{"compound": "VSn₂O₄F", "space_group": "P2₁/c", "method": "r2SCAN+rVV10", "calculated band gap [eV]": 0.88}
{"compound": "Ga₄Fe₂Zn₃Te₁₂", "space_group": "I4̄2m", "method": "HSE06 hybrid DFT", "calculated least direct gap [eV]": 1.21, "calculated band gap with spin-orbit coupling [eV]": 1.14}
{"compound": "Mg₉Sb₄As₂", "space_group": "C2/m", "method": "HSE06+D3", "bulk modulus in HSE06 [GPa]": 53, "shear modulus in HSE06 [GPa]": 21, "Young's modulus in HSE06 [GPa]": 57, "ratio of bulk to shear modulus": 2.49, "shear modulus of the softest plane and direction [GPa]": 7.3}
{"compound": "Ca₄HfSi₄O₁₄·5H₂O", "space_group": "P1", "method": "HSE06 hybrid DFT", "calculated band gap [eV]": 6.22}
{"compound": "Ag₄PdLi", "space_group": "C2/m", "method": "r2SCAN meta-GGA", "volume [Å³/atom]": 16.3}
{"compound": "β-Ga₂O₃", "space_group": "C2/m", "system": "without spin polarization", "measured": "Ga2O3 (C2/m): formation enthalpy = -1090 kJ/mol", "method": "r2SCAN meta-GGA", "formation energy [eV/atom]": -2.09}
{"compound": "LiRbSe", "space_group": "P4/nmm", "method": "r2SCAN meta-GGA", "formation energy [eV/atom]": -1.38}
{"compound": "FeZnO₂", "space_group": "Fdd2", "method": "r2SCANh", "band gap by r2SCANh [eV]": 0.33, "excess of the least direct gap over the band gap by r2SCANh [eV]": 0.30}